Calculated properties

hydroxylated α-Al2O3(0001), with 15.3 bridging OH per nm², Sb atom (in C4H10O2Sb; bonded to 2 O, and to O of the surface) of the adsorbed product of the step O-H* + Sb(OEt)3 → O-Sb(OEt)2* + EtOH, coverage 0.73 per nm² / r2SCAN+rVV10 (remark: the product may have lower forms) / d_Sb-O 2.01 Å / Sb–O(surf) bond length 1.94 Å / vertical position with respect to the top non-H surface atom prior to adsorption 1.9 Å